Simulation summary

Zr2Ru5InSi2 in P4/mbm by r2SCAN → interband ε2 (3 eV) 21, interband ε2 (5 eV) 10
La2TiRh4Si3 in P-4m2 by r2SCAN → electrons per atom (filled shells, Rh 4d) 8.3, band centre from the Fermi level (filled shells, Rh 4d) -3.13 eV, electrons per atom (filled shells, Si 3p) 2.8, band centre from the Fermi level (filled shells, Si 3p) -3.48 eV
Rb<sub>4</sub>Au<sub>2</sub>ICl in P2/m, #10 by r²SCAN+rVV10 → electron effective mass 0.56 electron masses
rhombohedral Cu2RhCoSc4 in R-3m, rhombohedral by r2SCAN → magnetic moment 0.05 μB per atom
Ba2CeNbO6 in C2/m by r²SCAN+U → bulk modulus 132 GPa
Cs<sub>2</sub>K<sub>3</sub>NaI<sub>6</sub> in C2/m, #12 by r²SCAN+rVV10 → electrons per atom (filled shells, Cs 5p) 6.0, band centre from the valence band top (filled shells, Cs 5p) -6.88 eV, electrons per atom (filled shells, K 3p) 6.0, band centre from the valence band top (filled shells, K 3p) -12.40 eV, electrons per atom (filled shells, I 5p) 5.7, band centre from the valence band top (filled shells, I 5p) -0.58 eV
FeAl in P2<sub>1</sub>/m, #11 by r2SCAN → states at the Fermi level per eV per atom of its element (Fe 3d) 0.79, states at the Fermi level per eV per atom of its element (Al 3p) 0.19
Gd<sub>3</sub>Al<sub>2</sub> in P4<sub>2</sub>/mnm, #136 by r2SCAN → mean Bader charge (Gd) 0.88 e, mean Bader charge (Al) -1.32 e
ZrIr in Cmcm, #63 by r2SCAN → states at the Fermi level per eV per atom of its element (Zr 4d) 0.71, states at the Fermi level per eV per atom of its element (Ir 5d) 0.28
LaAu<sub>2</sub>As<sub>2</sub> in I4/mmm, #139 by r2SCAN → volume 21.5 Å³ per atom
Tl<sub>4</sub>Dy<sub>3</sub>ScS<sub>8</sub> in R-3m, #166 by r²SCAN+rVV10 shifted to the HSE06 gap → refractive index at long wavelengths 2.63, electronic permittivity 6.92, refractive index at 589 nm 2.83, birefringence at long wavelengths 0.094, birefringence at 589 nm 0.121, onset of direct absorption at 1 per μm 3.00 eV
AgPdTi<sub>2</sub>F<sub>11</sub> in C2/m, #12 by r2SCAN → theoretical band gap 1.25 eV